Simulation summary

[LC-ωPBE-D3(BJ)/SMD//B3LYP-D4 with no outer waters] aqueous conversion of [Cu(C4H4O6)(H2O)2]⁻ (roughly seesaw, singlet, ligand bound by 2 alcohol OH, protonated at coordinated alcohol O ×2) to [Cu(C4H4O6)(H2O)2]⁻ (seesaw, singlet, ligand bound by 1 alcohol OH and 1 carboxyl O, protonated at alcohol O and coordinated alcohol O), ligand, in any protonation state: L-tartrate (remark: not checked against measurements): standard free energy change ΔG° at 25 °C = -2.6 kJ mol⁻¹
[RPBE//r²SCAN+rVV10] LaCl3(10-10), reaction La(py)2* + 3 Cl* → La vacancy + LaCl3(py)2(g) (py = pyridine) at a top La atom (originally bonded to 8 Cl), 1.96 nm² cell (remark: not checked against measurements; a state may be metastable): energy cost of releasing the etch product from the surface into the gas phase = 0.70 eV
[PBEsol ΔSCF on r²SCAN+rVV10 geometries] silanol-terminated SiO2 (α-cristobalite, (101) face) with 4.9 single ≡Si–OH sites per nm², N atom (in C6H20HfN3O3Sn; bonded to 2 C, Sn and Hf) of the adsorbed product of the step Sn-O-H* + Hf(NMe2)4 → Sn-O-Hf(NMe2)3* + HNMe2 (earlier: SnCl4 binds at O-H and loses Cl as HCl, then H2O replaces the grafted group's Cl with OH, releasing HCl (three times)), adsorbed at an areal density of 0.61/nm² (remark: not checked against measurements; the product may have lower forms): N 1s core-level shift with respect to N bound to 2 C and Hf in gas-phase Hf(NMe2)4 = 1.55 eV
[CCSD(T)//ωB97X-D3(BJ)] gas-phase dissociation isoprene → CH2CHC(CH2)2 + H, parent molecule: 2-methyl-1,3-butadiene (remark: not checked against measurements): bond dissociation energy at 0 K = 3.86 eV
[optB88-vdW//r²SCAN+rVV10] clean (0001) facet of Ru, reaction MoO2Cl2 → MoOCl2* + O* at a full inhibitor layer of 3-hexyne (bound by hexyne → C6H9* + ½ H2; 3.2 per nm²), less one molecule per cell,, surface cell area 1.57 nm² (remark: not checked against measurements): reaction energy to the adsorbed products, relative to the separated reactants = -1.05 eV
[r2SCAN meta-GGA] amorphous In-Zn oxide (In:Zn = 1:2), O atom (bonded to 2 In and 2 Zn; 3.70 Å from the defect) at an O vacancy (charge 0; the missing O was bonded to 1 In and 3 Zn; nearest metals In at 1.9 Å, Zn at 2.0 Å, Zn at 2.5 Å, Zn at 2.6 Å and Zn at 3.3 Å) (remark: not checked against measurements; a learned potential made the glass; the structure isn't a minimum in HSE06; includes a lasting rearrangement of the glass; with the core hole its sign may differ): O 1s binding energy shift in the initial-state approximation, relative to the O mean in the pristine film = 0.19 eV, O 1s binding energy shift in the initial-state approximation, relative to the same atom without the defect = 0.15 eV
[transition-state theory on r²SCAN+rVV10] clean (110) facet of W, reaction Mo(CO)6 → Mo(CO)5* + CO* at a full inhibitor layer of 1-hexyne (bound by BuCCH → C6H9* + ½ H2; 5.4 per nm²), cell footprint 1.48 nm², gas pressure set to 10 Pa (remark: not checked against measurements; from a constrained structure, not a true saddle; the final products' energy is unknown; with estimated vibrations): log10 of the net rate per site in s⁻¹ at 150 °C, for this reaction in the absence of competing ones = -51.3, log10 of the net rate per site in s⁻¹ at 250 °C, for this reaction in the absence of competing ones = -42.0, log10 of the net rate per site in s⁻¹ at 350 °C, for this reaction in the absence of competing ones = -35.6
[PBEsol on HSE06 geometries] IGZO (P2/m, No. 10), Co atom occupying a Ga lattice site, Ga and Zn ordered in rows, charge +1, spin 3/2, about Cs symmetry, nucleus: Zn with 4 O at 1.97 to 2.01 Å, 3.36 Å from the atom with the most spin, mean of 2 alike (remark: the ground state is unsure): spin-up minus spin-down electron count in the atom's Voronoi cell = 0.015 electrons